Simulation summary

Task: estimate the BEEF-vdW on rev-vdW-DF2 geometries result for an ordered monolayer of the sulfonic acid C8H18O3S (R-SO3H → RSO3* + H*, R = octyl, H* on a surface anion) on bare MgO(100) (4.55 molecules per nm², 2 per cell) (remark: this kind of calculation missed its lab check; such changes were mostly too negative).
Answer: ΔΦ (vacuum level shift, no band bending) 1.44 eV

Q: What does BEEF-vdW on rev-vdW-DF2 geometries give for an ordered monolayer of the thiol C10H5F17S (R-SH → RS* + ½ H2, R = 1H,1H,2H,2H-perfluorodecyl) on bare Ti(0001) substrate (2.25 molecules/nm², 1 per cell) (remark: this kind of calculation missed its lab check; r2SCAN+rVV10's magnetism here may be an artefact; such changes were mostly too negative; without spin, though the layer may be magnetic)?
A: The work function shift ΔΦ on coating is -0.68 eV.

Q: What does rev-vdW-DF2 give for an ordered monolayer of the sulfonic acid C18H38O3S (R-SO3H → RSO3* + H*, R = octadecyl, H* on a surface anion) on bare rutile GeO2(110) (4.2 molecules per nm², 3 per cell) (remark: this kind of calculation missed its lab check; sensitive to the slab's thickness; such changes were mostly too negative; not every molecule is bonded to the surface; protons moved, so the layer isn't quite the equation's product)?
A: The ΔΦ (vacuum level shift, no band bending) is -2.21 eV.

Q: What does optB88-vdW on rev-vdW-DF2 geometries give for an ordered monolayer of the carboxylic acid C12H22O2 (R-COOH → RCOO* + ½ H2, R = undec-10-enyl) on bare Rh(111) substrate (4.6 molecules/nm², 2 per cell) (remark: this kind of calculation missed its lab check; such changes were mostly too negative; noisy by about 0.05 eV)?
A: The work function shift ΔΦ on coating is -1.27 eV.

Task: estimate the BEEF-vdW on rev-vdW-DF2 geometries result for an ordered monolayer of the carboxylic acid C13H26O2 (R-COOH → RCOO* + ½ H2, R = dodecyl) on bare Ni(111) substrate (3.85 molecules/nm², 1 per cell) (remark: this kind of calculation missed its lab check; such changes were mostly too negative).
Answer: work function shift ΔΦ on coating -1.16 eV

Task: estimate the optB88-vdW on rev-vdW-DF2 geometries result for an ordered monolayer of the phosphonic acid C18H39O3P (R-PO(OH)2 → RPO3H* + ½ H2, R = octadecyl) on bare β-Mo2N(001) (3.69 molecules/nm², 2 per cell) (remark: this kind of calculation missed its lab check; r2SCAN+rVV10's magnetism here may be an artefact; such changes were mostly too negative; noisy by about 0.05 eV; protons moved, so the layer isn't quite the equation's product).
Answer: work function shift ΔΦ on coating -1.12 eV

Q: What does r2SCAN+rVV10 on rev-vdW-DF2 geometries give for an ordered monolayer of the sulfonic acid C10H5F17O3S (R-SO3H → RSO3* + ½ H2, R = 1H,1H,2H,2H-perfluorodecyl) on bare Cu(100) substrate (2.63 molecules/nm², 1 per cell) (remark: this kind of calculation missed its lab check; such changes were mostly too negative)?
A: The work function shift ΔΦ on coating is 0.05 eV.

Q: What does optB88-vdW on rev-vdW-DF2 geometries give for an ordered monolayer of the sulfonic acid C18H38O3S (R-SO3H → RSO3* + H*, R = octadecyl, H* on a surface anion) on adsorbate-free monoclinic ZrO2(001) surface (3.73 molecules/nm², 1 per cell) (remark: this kind of calculation missed its lab check; such changes were mostly too negative; the surface may rebuild to a lower form)?
A: The ΔΦ (vacuum level shift, no band bending) is -0.94 eV.

Q: What does rev-vdW-DF2 give for an ordered monolayer of the phosphonic acid C6H6F9O3P (R-PO(OH)2 → RPO3H* + H*, R = 1H,1H,2H,2H-perfluorohexyl, H* on a surface anion) on bare anatase TiO2(101) slab (2.58 molecules/nm², 1 per cell) (remark: this kind of calculation missed its lab check; such changes were mostly too negative)?
A: The ΔΦ (vacuum level shift, no band bending) is -0.02 eV.

Q: What does BEEF-vdW on rev-vdW-DF2 geometries give for an ordered monolayer of the thiol C11H24S (R-SH → RS* + ½ H2, R = undecyl) on bare Al(111) substrate (3.63 molecules/nm², 1 per cell) (remark: this kind of calculation missed its lab check; such changes were mostly too negative; a thicker slab binds a little more weakly)?
A: The work function shift ΔΦ on coating is -0.75 eV.

Q: What does r2SCAN+rVV10 on rev-vdW-DF2 geometries give for an ordered monolayer of the carboxylic acid C12H22O2 (R-COOH → RCOO* + ½ H2, R = undec-10-enyl) on bare Pt(111) substrate (5 molecules/nm², 1 per cell) (remark: this kind of calculation missed its lab check; such changes were mostly too negative)?
A: The work function shift ΔΦ on coating is -1.78 eV.

Q: What does optB88-vdW on rev-vdW-DF2 geometries give for an ordered monolayer of the thiol C12H26S (R-SH → RS* + ½ H2, R = dodecyl) on bare tetragonal W2N(001), of the β-Mo2N type (3.64 molecules per nm², 2 per cell) (remark: this kind of calculation missed its lab check; such changes were mostly too negative; noisy by about 0.05 eV)?
A: The work function shift ΔΦ on coating is -0.85 eV.

Task: estimate the rev-vdW-DF2 result for an ordered monolayer of the thiol C11H25NS (R-SH → RS* + H*, R = 11-aminoundecyl, H* on a surface anion) on rutile SnO2, clean (110) surface (4.66 molecules/nm², 2 per cell) (remark: this kind of calculation missed its lab check; sensitive to the slab's thickness; such changes were mostly too negative; may be far off, as the layer closes the slab's gap).
Answer: ΔΦ (vacuum level shift, no band bending) -2.78 eV

Q: What does BEEF-vdW on rev-vdW-DF2 geometries give for an ordered monolayer of the carboxylic acid C12H25NO2 (R-COOH → RCOO* + ½ H2, R = 11-aminoundecyl) on bare Ta(110) (4.35 molecules per nm², 1 per cell) (remark: this kind of calculation missed its lab check; such changes were mostly too negative; a carboxylate has bent over, and binds through its carbon too)?
A: The work function shift ΔΦ on coating is -2.26 eV.

Q: What does r2SCAN+rVV10 on rev-vdW-DF2 geometries give for an ordered monolayer of the phosphonic acid C10H6F17O3P (R-PO(OH)2 → RPO3H* + ½ H2, R = 1H,1H,2H,2H-perfluorodecyl) on bare Ir(111) substrate (2.24 molecules/nm², 1 per cell) (remark: this kind of calculation missed its lab check; such changes were mostly too negative)?
A: The work function shift ΔΦ on coating is -0.89 eV.

Q: What does BEEF-vdW on rev-vdW-DF2 geometries give for an ordered monolayer of the phosphonic acid C12H27O3P (R-PO(OH)2 → RPO3* + H2, R = dodecyl) on clean NiAl(110) surface (3.46 molecules/nm², 2 per cell) (remark: this kind of calculation missed its lab check; such changes were mostly too negative; the molecules pull a cation off the surface, and may etch it)?
A: The work function shift ΔΦ on coating is -1.23 eV.

Q: What does rev-vdW-DF2 give for an ordered monolayer of the sulfonic acid C18H38O3S (R-SO3H → RSO3* + ½ H2, R = octadecyl) on bare W(110) (4.04 molecules per nm², 2 per cell) (remark: this kind of calculation missed its lab check; such changes were mostly too negative; its size may be too small, as electrons may leak into the layer)?
A: The work function shift ΔΦ on coating is -3.32 eV.

Task: estimate the rev-vdW-DF2 result for an ordered monolayer of the alkyne C6H10 (R-C≡CH → RCC* + ½ H2, R = butyl) on bare Au(111) (3.92 molecules per nm², 2 per cell) (remark: this kind of calculation missed its lab check; such changes were mostly too negative; without the herringbone reconstruction).
Answer: work function shift ΔΦ on coating -2.07 eV

Q: What does BEEF-vdW on rev-vdW-DF2 geometries give for an ordered monolayer of the sulfonic acid C12H26O3S (R-SO3H → RSO3* + H*, R = dodecyl, H* on a surface anion) on clean AlN(10-10) surface (4.32 molecules/nm², 2 per cell) (remark: this kind of calculation missed its lab check; such changes were mostly too negative)?
A: The ΔΦ (vacuum level shift, no band bending) is -0.48 eV.

Task: estimate the r2SCAN+rVV10 on rev-vdW-DF2 geometries result for an ordered monolayer of the amine C10H6F17N (R-NH2 → RNH2*, R = 1H,1H,2H,2H-perfluorodecyl) on clean hexagonal La2O3(0001) slab (2.99 molecules/nm², 2 per cell) (remark: this kind of calculation missed its lab check; such changes were mostly too negative).
Answer: ΔΦ (vacuum level shift, no band bending) -0.18 eV

Task: estimate the BEEF-vdW on rev-vdW-DF2 geometries result for an ordered monolayer of the phosphonic acid C12H27O3P (R-PO(OH)2 → RPO3H* + ½ H2, R = dodecyl) on bare Re(0001) (3.81 molecules per nm², 1 per cell) (remark: this kind of calculation missed its lab check; such changes were mostly too negative).
Answer: work function shift ΔΦ on coating -2.24 eV

Q: What does BEEF-vdW on rev-vdW-DF2 geometries give for an ordered monolayer of the carboxylic acid C13H26O2 (R-COOH → RCOO* + H*, R = dodecyl, H* on a surface anion) on clean (0001) facet of α-phase Al2O3 (2.56 molecules/nm², 1 per cell) (remark: this kind of calculation missed its lab check; such changes were mostly too negative)?
A: The ΔΦ (vacuum level shift, no band bending) is -0.91 eV.

Task: estimate the BEEF-vdW on rev-vdW-DF2 geometries result for an ordered monolayer of the carboxylic acid C7H6O2 (R-COOH → RCOO* + ½ H2, R = phenyl) on clean RuAl(110) surface (3.19 molecules/nm², 2 per cell) (remark: this kind of calculation missed its lab check; r2SCAN+rVV10's magnetism here may be an artefact; such changes were mostly too negative; a carboxylate has bent over, and binds through its carbon too; a ring has leant over, and binds through its carbons).
Answer: work function shift ΔΦ on coating -1.01 eV

Task: estimate the r2SCAN+rVV10 on rev-vdW-DF2 geometries result for an ordered monolayer of the alcohol C18H38O (R-OH → RO* + H*, R = octadecyl, H* on a surface anion) on clean wz-ZnO(10-10) surface (3.98 molecules/nm², 2 per cell) (remark: this kind of calculation missed its lab check; such changes were mostly too negative; protons moved, so the layer isn't quite the equation's product).
Answer: ΔΦ (vacuum level shift, no band bending) -0.86 eV

Task: estimate the BEEF-vdW on rev-vdW-DF2 geometries result for an ordered monolayer of the thiol C6H6S (R-SH → RS* + ½ H2, R = phenyl) on bare Nb(110) substrate (4.34 molecules/nm², 2 per cell) (remark: this kind of calculation missed its lab check; such changes were mostly too negative).
Answer: work function shift ΔΦ on coating -1.72 eV

Q: What does optB88-vdW on rev-vdW-DF2 geometries give for an ordered monolayer of the phosphonic acid C11H25O4P (R-PO(OH)2 → RPO3H* + ½ H2, R = 11-hydroxyundecyl) on clean TiN(100) surface (3.2 molecules/nm², 2 per cell) (remark: this kind of calculation missed its lab check; such changes were mostly too negative; noisy by about 0.05 eV)?
A: The work function shift ΔΦ on coating is 0.99 eV.

Task: estimate the rev-vdW-DF2 result for an ordered monolayer of C6H6O (R-OH → RO* + H*, R = phenyl, H* on a surface anion) on bare tetragonal SrTiO3(001), SrO-ended (4.95 molecules per nm², 3 per cell) (remark: this kind of calculation missed its lab check; such changes were mostly too negative).
Answer: ΔΦ (vacuum level shift, no band bending) 2.76 eV

Q: What does r2SCAN+rVV10 on rev-vdW-DF2 geometries give for an ordered monolayer of the alkene C12H7F17 (C-H* + R-CH=CH2 → C-CH2CH2R*, R = 1H,1H,2H,2H-perfluorodecyl) on H-capped diamond(111), each top C atom bonded to exactly one H (3.65 molecules/nm², 2 per cell) (remark: this kind of calculation missed its lab check; such changes were mostly too negative)?
A: The ΔΦ (vacuum level shift, no band bending) is 1.25 eV.

Q: What does rev-vdW-DF2 give for an ordered monolayer of the phosphonic acid C8H19O3P (R-PO(OH)2 → RPO3H* + ½ H2, R = octyl) on bare WC(0001), ending in W (3.9 molecules/nm², 2 per cell) (remark: this kind of calculation missed its lab check; such changes were mostly too negative)?
A: The work function shift ΔΦ on coating is -2.72 eV.

Q: What does r2SCAN+rVV10 on rev-vdW-DF2 geometries give for an ordered monolayer of the alkyne C20H38 (Si-H* + R-C≡CH → Si-CH=CHR*, R = octadecyl) on Si(110), with one H on each top Si atom (4.79 molecules per nm², 2 per cell) (remark: this kind of calculation missed its lab check; such changes were mostly too negative)?
A: The ΔΦ (vacuum level shift, no band bending) is -1.00 eV.

Task: estimate the rev-vdW-DF2 result for an ordered monolayer of the phosphonic acid C11H26NO3P (R-PO(OH)2 → RPO3H* + H*, R = 11-aminoundecyl, H* on a surface anion) on clean GaN(10-10) surface (3.04 molecules/nm², 1 per cell) (remark: this kind of calculation missed its lab check; such changes were mostly too negative; protons moved, so the layer isn't quite the equation's product).
Answer: ΔΦ (vacuum level shift, no band bending) -0.26 eV

Q: What does rev-vdW-DF2 give for an ordered monolayer of the carboxylic acid C13H26O2 (R-COOH → RCOO* + ½ H2, R = dodecyl) on clean TiC(100) surface (5.36 molecules/nm², 1 per cell) (remark: this kind of calculation missed its lab check; such changes were mostly too negative)?
A: The work function shift ΔΦ on coating is -0.37 eV.